Compound; Symmetry; System; Method; Remark; Result
Cl3Cu4I; P-43m, No. 215; -2% biaxial strain parallel to (111); GFN1-xTB (tight binding); -; "hole effective mass (harmonic mean over directions) 1.851 m_0; strain energy per atom 4.602 meV per atom; average in-plane stress (tensile positive) -1.601 GPa"
AsCoCr; P-62m, No. 189; -; DFT (PBE); not the ground state; magnetic moment per atom 1.05 Bohr magnetons per atom